Calculated properties

When rhombohedral Ga4NiCo2Mn (R-3m) is calculated with r2SCAN, the local magnetic moment on Mn is 3.43 μ_B, the local magnetic moment on Co is 1.09 μ_B and the local magnetic moment on Ni is 0.28 μ_B.
When trigonal Cd2KFr3F9 (P-3m1) is calculated with r2SCAN, the local magnetic moment on Cd is 0.11 μ_B.
When Li3Tb2SbS6 (C2/m) is calculated with r2SCAN, the electron band mass is 0.63 m0.
When tetragonal SnSc2YC (P4/mmm) is calculated with r2SCAN, the electric field gradient Vzz at Sn is 6.67 ×10²¹ V/m², the asymmetry parameter η of the Sn EFG tensor is 0.00, the electric field gradient Vzz at C is 0.06 ×10²¹ V/m² and the asymmetry parameter η of the C EFG tensor is 0.00.